First-principles data

r²SCAN predicts that hexagonal AgAl2CuO4 in #187 has a net spin moment of 0.00 μB per atom.

HSE06 gives orthorhombic AlGa3N4 in #31 a net spin moment of 0.00 μB per atom.

r²SCAN gives tetragonal CuO6W2 in #99 a net spin moment of 0.00 μB per atom.

r²SCAN gives Mg3CrN4 in Pmn21 a net spin moment of 0.00 μB per atom.

r²SCAN gives YCrMoN4 in Pmc21 a net spin moment of 0.00 μB per atom.

r2SCAN+rVV10 predicts that orthorhombic CuHfTaTe5 in #36 has a net spin moment of 0.00 μB per atom.

r²SCAN gives tetragonal CuMo2Pd in #139 a net spin moment of 0.00 μB per atom.

r²SCAN predicts that trigonal Mn6Si2Ti3Zr in #156 (remark: the magnetic order is undecided) has a net spin moment of 0.20 μB per atom.